Calculated properties

decomposition of chemisorbed or physisorbed AlF$_{2}$I to surface-bound AlFI and F on Al/Ir-terminated IrAl(110) by rev-vdW-DF2 (remark: this method missed its lab check) → saddle-point energy with respect to the gaseous reactant -1.51 eV
dissociation of SiCl$_{3}$OC(CH$_{3}$)(CHC(CH$_{3}$)(O))* into acac* and SiCl$_{3}$* on Si-terminated NiSi$_{2}$(111), acac: acetylacetonate by optB88-vdW//rev-vdW-DF2 (remark: the same calculation in rev-vdW-DF2 missed its lab check; only an estimate, as no saddle converged) → saddle-point energy with respect to the gaseous reactant -0.62 eV
decomposition of surface-bound SiH(CH$_{3}$)$_{3}$ to surface-bound Si(CH$_{3}$)$_{3}$ and H on Ru(0001) with 11.8 coadsorbed Si atoms per nm², 1.02 nm² of surface per periodic cell by optB88-vdW//rev-vdW-DF2 (remark: the same calculation in rev-vdW-DF2 missed its lab check on clean surfaces' barriers; the surface itself rearranges; counts from the reactant's rearranged layer) → saddle-point energy with respect to the gaseous reactant -0.24 eV
decomposition of surface-bound CH$_{3}$CH$_{2}$OH to surface-bound CH$_{2}$CH$_{2}$OH and H on Ir(111) with 11.6 coadsorbed F atoms per nm², 1.03 nm² of surface per periodic cell by r²SCAN+rVV10//rev-vdW-DF2 (remark: the same calculation in rev-vdW-DF2 missed its lab check on clean surfaces' barriers; any barrier to entering the layer is left out) → saddle-point energy with respect to the gaseous reactant -2.09 eV
the reaction H2O* → OH* + H* on Si-terminated tetragonal MoSi2(112) precovered with 14.5 O per nm², 1.24 nm² cell by optB88-vdW//rev-vdW-DF2 (remark: the same calculation in rev-vdW-DF2 missed its lab check on clean surfaces' barriers; the layer has a lower arrangement that the search missed; the barrier may be too high, as the path starts above the reactants' lowest state; the surface itself rearranges; the layer rearranges into a higher form than its reference, and a lower one may exist; may include a further rebuilding of the surface; any barrier to entering the layer is left out) → saddle-point energy with respect to the gaseous reactant 0.18 eV
decomposition of surface-bound MoCl$_{4}$ to surface-bound MoCl$_{3}$ and Cl on Mo(110) with 10.7 coadsorbed H atoms per nm², 1.12 nm² of surface per periodic cell by optB88-vdW//rev-vdW-DF2 (remark: the same calculation in rev-vdW-DF2 missed its lab check on clean surfaces' barriers) → saddle-point energy with respect to the gaseous reactant -4.04 eV, E$_{TS}$(covered) − E$_{TS}$(clean), both relative to the gas phase 1.43 eV
the reaction C6H6* → cyclo[CCHCHCHCHCH]* + H* on Co(0001) by RPBE//rev-vdW-DF2 → saddle-point energy with respect to the gaseous reactant 1.33 eV
Si$_{2}$H$_{6}$* → SiH$_{3}$SiH$_{2}$* + H* on Si-terminated C54-TiSi$_{2}$(111) with 8.8 Br/nm² preadsorbed, 1.36 nm² of surface per periodic cell by r²SCAN+rVV10//rev-vdW-DF2 (remark: the same calculation in rev-vdW-DF2 missed its lab check on clean surfaces' barriers; the layer has a lower arrangement that the search missed; the surface itself rearranges; the search may have missed a lower arrangement of the layer; may include a further rebuilding of the surface; the layer is metastable) → saddle-point energy with respect to the gaseous reactant 1.35 eV
H$_{2}$O* dissociation into OH* and H* on Al-terminated RuAl(100) with 20.5 preadsorbed O atoms per nm², 1.07 nm² of surface per periodic cell by rev-vdW-DF2 (remark: this method missed its lab check on clean surfaces' barriers; the layer has a lower arrangement that the search missed; the barrier may be too high, as the path starts above the reactants' lowest state; the surface itself rearranges; the layer rearranges into a higher form than its reference, and a lower one may exist; may include a further rebuilding of the surface) → saddle-point energy with respect to the gaseous reactant 0.91 eV, E$_{TS}$(covered) − E$_{TS}$(clean), both relative to the gas phase 1.14 eV
Rh(CH$_{2}$CHCH$_{2}$)$_{3}$(ads) → Rh(CH$_{2}$CHCH$_{2}$)$_{2}$(CH$_{2}$CHCH)(ads) + H(ads) on Rh(111) at a H precoverage of 12.7 nm⁻², 1.57 nm² of surface per periodic cell by optB88-vdW//rev-vdW-DF2 (remark: the same calculation in rev-vdW-DF2 missed its lab check on clean surfaces' barriers; any barrier to entering the layer is left out) → saddle-point energy with respect to the gaseous reactant -0.58 eV
SiH$_{3}$CH$_{3}$* → CH$_{3}$* + SiH$_{3}$* on Ni/Si-terminated NiSi(111) by RPBE//rev-vdW-DF2 → saddle-point energy with respect to the gaseous reactant 1.66 eV
reaction AlH3(N(CH3)3)* → AlH2(N(CH3)3)* + H* on Al/Sc-terminated Al3Sc(111) precovered with 6.9 Cl per nm², 1.16 nm² of surface per periodic cell by rev-vdW-DF2 (remark: this method missed its lab check on clean surfaces' barriers) → saddle-point energy with respect to the gaseous reactant -0.98 eV
reaction CO* → C* + O* on Al-terminated θ-CuAl2(001) precovered with 10.9 O per nm², 1.46 nm² of surface per periodic cell by RPBE//rev-vdW-DF2 (remark: the layer has a lower arrangement that the search missed; the saddle has no imaginary mode on a rigid slab; the surface itself rearranges; the layer rearranges into a higher form than its reference, and a lower one may exist; may include a further rebuilding of the surface; any barrier to entering the layer is left out; the saddle is mainly another motion than the bond's breaking) → saddle-point energy with respect to the gaseous reactant 0.44 eV
the reaction SiH2Cl2* → SiH2Cl* + Cl* on Ni(111) by r²SCAN+rVV10//rev-vdW-DF2 (remark: the same calculation in rev-vdW-DF2 missed its lab check; it probably has a faster way to split; only an estimate, as no saddle converged; a reactant or product has no intact minimum) → saddle-point energy with respect to the gaseous reactant -0.45 eV
elementary step SiCl$_{3}$CH$_{2}$CHCH$_{2}$* → CH$_{2}$CHCH$_{2}$* + SiCl$_{3}$* on Si-terminated RhSi(011) in the MnP structure (b < a < c setting) by RPBE//rev-vdW-DF2 → saddle-point energy with respect to the gaseous reactant 1.53 eV
scission of AlH$_{2}$I* into AlH$_{2}$* and I* on γ-TiAl(110) terminated by Al by r²SCAN+rVV10//rev-vdW-DF2 (remark: the same calculation in rev-vdW-DF2 missed its lab check; the slab's lower magnetic state isn't used) → saddle-point energy with respect to the gaseous reactant -2.05 eV